Calculated properties

When Ge3Si3N8 (space group P-6) (-1% biaxial strain in the (0001) plane) is calculated with PBE, the energy difference ΔE with respect to the unstrained lattice is 3.231 meV atom⁻¹ and the average in-plane normal stress (+ tensile, − compressive) is -4.497 GPa.
When Pd7Pt7Li2 (space group Cm) (+0.8% biaxial strain in the (010) plane) is calculated with PET-OMat-S (machine-learned potential), the energy difference ΔE with respect to the unstrained lattice is 1.682 meV atom⁻¹ and the average in-plane normal stress (+ tensile, − compressive) is 2.204 GPa.
When Cd3ZnO4 (space group P-43m) (+0.75% uniaxial strain along [001]) is calculated with PBE, the energy difference ΔE with respect to the unstrained lattice is 0.077 meV atom⁻¹ and the stress along the uniaxial loading direction (positive for tension) is 0.214 GPa.
We ran MACE-MPA-0 (machine-learned potential) on RhCuAl4 (space group I422) (+2% uniaxial strain along [110], other dimensions held) and found that its energy difference ΔE with respect to the unstrained lattice is 4.222 meV atom⁻¹ and its stress along the uniaxial loading direction (positive for tension) is 4.345 GPa.
We ran r2SCAN+D3(BJ) on ZrS3 (space group P21/m) (+1% biaxial strain in the (001) plane) and found that its energy difference ΔE with respect to the unstrained lattice is 1.900 meV atom⁻¹ and its average in-plane normal stress (+ tensile, − compressive) is 1.433 GPa.
We ran PBE on SnTi2Ba3O9 (space group Amm2) (+1.6% uniaxial strain along [001]) and found that its energy difference ΔE with respect to the unstrained lattice is 1.569 meV atom⁻¹ and its stress along the uniaxial loading direction (positive for tension) is 2.470 GPa.
When Ge7Si5 (space group Cm) (-1.2% biaxial strain in the (001) plane) is calculated with GFN1-xTB (tight binding), the energy difference ΔE with respect to the unstrained lattice is 2.773 meV atom⁻¹ and the average in-plane normal stress (+ tensile, − compressive) is -1.630 GPa.
When Ta5ZrC6 (space group P-3m1) (+2% uniaxial strain along [11-20]) is calculated with PET-OMat-S (machine-learned potential), the energy difference ΔE with respect to the unstrained lattice is 5.770 meV atom⁻¹ and the stress along the uniaxial loading direction (positive for tension) is 8.058 GPa.
We ran PBEsol on V3Ga3N8 (space group P-6) (+2% biaxial strain in the (0001) plane) and found that its energy difference ΔE with respect to the unstrained lattice is 8.248 meV atom⁻¹ and its average in-plane normal stress (+ tensile, − compressive) is 5.292 GPa.
We ran PBEsol on GeTiO4 (space group P312) (+1% biaxial strain in the (0001) plane) and found that its energy difference ΔE with respect to the unstrained lattice is -0.037 meV atom⁻¹ and its average in-plane normal stress (+ tensile, − compressive) is 0.212 GPa.
When In3Sc2YN6 (space group P3m1) (+1% biaxial strain in the (0001) plane) is calculated with PET-MAD-S 1.6 (machine-learned potential), the energy difference ΔE with respect to the unstrained lattice is 3.203 meV atom⁻¹ and the average in-plane normal stress (+ tensile, − compressive) is 4.018 GPa.
When orthorhombic Cu3LaBa2O7 (-1% biaxial strain in the (001) plane) is calculated with r²SCAN (remark: doubtful), the energy difference ΔE with respect to the unstrained lattice is 2.746 meV atom⁻¹.
We ran PBEsol on NbYN2S (space group P-6m2) (+0.5% uniaxial strain along [0001]) and found that its energy difference ΔE with respect to the unstrained lattice is 0.180 meV atom⁻¹ and its stress along the uniaxial loading direction (positive for tension) is 0.880 GPa.
When ZrTiO4 (space group Pmn21) (+1% biaxial strain in the (001) plane) is calculated with PBE, the energy difference ΔE with respect to the unstrained lattice is 1.059 meV atom⁻¹ and the average in-plane normal stress (+ tensile, − compressive) is 0.888 GPa.
We ran PBE on Ta3SbO10 (space group Pm) (+1.5% uniaxial strain along [010]) and found that its energy difference ΔE with respect to the unstrained lattice is 5.646 meV atom⁻¹ and its stress along the uniaxial loading direction (positive for tension) is 8.910 GPa.
When half-Heusler BiCoZr (-0.75% uniaxial strain along [110]) is calculated with PET-OMAD-S (machine-learned potential), the energy difference ΔE with respect to the unstrained lattice is 0.471 meV atom⁻¹ and the stress along the uniaxial loading direction (positive for tension) is -1.090 GPa.
We ran rev-vdW-DF2 on W2SeTe3 (space group P3m1) (-3% uniaxial strain along [1-100]) and found that its energy difference ΔE with respect to the unstrained lattice is 10.29 meV atom⁻¹ and its stress along the uniaxial loading direction (positive for tension) is -4.607 GPa.
We ran MACE-MPA-0 (machine-learned potential) on Ni6FeOs (space group C2/m) (-3% biaxial strain in the (001) plane) and found that its energy difference ΔE with respect to the unstrained lattice is 27.31 meV atom⁻¹ and its average in-plane normal stress (+ tensile, − compressive) is -13.01 GPa.
When Si4GeC3 (space group P-43m) (-1% uniaxial strain along [111]) is calculated with r²SCAN, the energy difference ΔE with respect to the unstrained lattice is 1.368 meV atom⁻¹ and the stress along the uniaxial loading direction (positive for tension) is -3.416 GPa.
We ran LDA on AlInN2 (space group Pmc21) (+1.6% biaxial strain in the (001) plane) and found that its energy difference ΔE with respect to the unstrained lattice is 6.726 meV atom⁻¹ and its average in-plane normal stress (+ tensile, − compressive) is 5.272 GPa.
When high quartz (SiO2) (+1% biaxial strain in the (0001) plane) is calculated with PET-OMat-S (machine-learned potential), the energy difference ΔE with respect to the unstrained lattice is 1.293 meV atom⁻¹ and the average in-plane normal stress (+ tensile, − compressive) is 1.490 GPa.
We ran Stillinger-Weber (force field) on Zn4CdSSe4 (space group Imm2) (+2.4% shear strain between [001] and [100]) and found that its energy difference ΔE with respect to the unstrained lattice is 1.476 meV atom⁻¹ and its shear stress component is 0.870 GPa.
We ran PBE+D3(BJ) on BAlN2 (space group P-4m2) (-1.5% biaxial strain in the (001) plane) and found that its energy difference ΔE with respect to the unstrained lattice is 5.952 meV atom⁻¹ and its average in-plane normal stress (+ tensile, − compressive) is -7.867 GPa.
We ran PET-OMat-S (machine-learned potential) on Cd4CaBaSb4 (space group P2/m) (+1.5% uniaxial strain along [010]) and found that its energy difference ΔE with respect to the unstrained lattice is 1.083 meV atom⁻¹ and its stress along the uniaxial loading direction (positive for tension) is 0.733 GPa.
We ran PET-OMat-S (machine-learned potential) on ScSn3Si4 (space group Pm-3m) (+1.5% biaxial strain in the (001) plane) and found that its energy difference ΔE with respect to the unstrained lattice is 3.541 meV atom⁻¹ and its average in-plane normal stress (+ tensile, − compressive) is 1.545 GPa.
When AlGa5N5P (space group P3m1) (+1.5% shear strain between [1-100] and [11-20]) is calculated with MACE-MPA-0 (machine-learned potential), the energy difference ΔE with respect to the unstrained lattice is 0.668 meV atom⁻¹ and the shear stress component is 1.126 GPa.
When Al5As4Sb (space group R3m) (-0.8% uniaxial strain along [0001]) is calculated with PET-OMat-S (machine-learned potential), the energy difference ΔE with respect to the unstrained lattice is 0.561 meV atom⁻¹ and the stress along the uniaxial loading direction (positive for tension) is -0.923 GPa.
When GeSi3 (space group P3m1) (+0.8% uniaxial strain along [0001]) is calculated with MACE-MPA-0 (machine-learned potential), the energy difference ΔE with respect to the unstrained lattice is 0.752 meV atom⁻¹ and the stress along the uniaxial loading direction (positive for tension) is 1.417 GPa.
When Pb5SeTe4 (space group R-3m) (-4.5% uniaxial strain along [11-20], other dimensions held) is calculated with MACE-MPA-0 (machine-learned potential), the energy difference ΔE with respect to the unstrained lattice is 15.27 meV atom⁻¹ and the stress along the uniaxial loading direction (positive for tension) is -3.289 GPa.
We ran rev-vdW-DF2 on HfWS4 (space group P-6m2) (-1.6% biaxial strain in the (0001) plane) and found that its energy difference ΔE with respect to the unstrained lattice is 8.039 meV atom⁻¹ and its average in-plane normal stress (+ tensile, − compressive) is -4.044 GPa.
When Zn5MgO6 (space group P3m1) (+2% uniaxial strain along [1-100], other dimensions held) is calculated with PET-MAD-S 1.6 (machine-learned potential), the energy difference ΔE with respect to the unstrained lattice is 2.932 meV atom⁻¹ and the stress along the uniaxial loading direction (positive for tension) is 4.016 GPa.
When Nb2TiN3 (space group I4/mmm) (-1% uniaxial strain along [110]) is calculated with PET-OMat-S (machine-learned potential), the energy difference ΔE with respect to the unstrained lattice is 1.808 meV atom⁻¹ and the stress along the uniaxial loading direction (positive for tension) is -5.662 GPa.